Simulation summary

CaNi2Ga2, (100) thin film, ≈8 Å thick, Ca → Eu substitution at the outermost Ca sites by HSE06 (remark: doubtful: the cells may be in different spin or electronic states, so their differences needn't come from the stated change) -> work function 3.71 eV
SrAuIn (Pnma), (100) surface plane, film 11.5 angstroms in thickness by HSE12s -> work function 3.79 eV
W3Mo2Ni (Amm2), (110) surface plane, film 7.8 angstroms in thickness by HSE06 -> work function 4.25 eV
YbHg2, (11-20) thin film, ≈10 Å thick, Hg → Ag substitution at the outermost Hg sites by r2SCAN -> work function 3.57 eV
NbPt, (100) film, about 9 Å thick by optB88-vdW -> work function 4.95 eV
MgIr2Zn6, (11-20) thin film, ~7 Å thick ({10-10} of the parent hexagonal lattice) by HSE06 -> work function 4.03 eV
alpha-titanium, (10-11) surface plane, film 6.6 angstroms in thickness by r2SCAN -> work function 3.87 eV; vs observed: Ti (P63/mmc): work function = 4.1 eV (polycrystal, preferred literature value)
BaSrPdGa (R3m), (11-20) surface plane, film 4.4 angstroms in thickness by PBEsol -> work function 2.73 eV